## TaMo3ReS10, sheet
HISS results
calculated largest gap near E<sub>F</sub>: 1.296 eV
calculated energy gap between occupied and unoccupied states: 1.296 eV

## beta-NaN<sub>3</sub>, neutral O interstitial defect (O<sub>i</sub>), 32-atom simulation cell
HSE06 results
calculated largest gap near E<sub>F</sub>: 2.634 eV
calculated energy gap between occupied and unoccupied states: 2.634 eV
total magnetization of the cell: 2 Bohr magnetons
largest single-site spin moment (m<sub>max</sub>): 0.576 Bohr magnetons

## WK<sub>3</sub>O<sub>3</sub>F<sub>3</sub> [R3], neutral K vacancy (V<sub>K</sub>) (site 2 of 3), 30-atom simulation cell
DD-r2SCANH results
calculated largest gap near E<sub>F</sub>: 4.862 eV
calculated energy gap between occupied and unoccupied states: 0.081 eV
total magnetization of the cell: 1 Bohr magnetons
largest single-site spin moment (m<sub>max</sub>): 0.318 Bohr magnetons
experiment: undoped WK3O3F3 (monoclinic, Cm): band gap 4.3 eV (298 K, minimum energy of interband transitions)

## ordered Sn<sub>0.0625</sub>Si<sub>0.4375</sub>Ge<sub>0.5</sub> [P-42m]
HSE06 results
calculated largest gap near E<sub>F</sub>: 1.036 eV
calculated energy gap between occupied and unoccupied states: 1.036 eV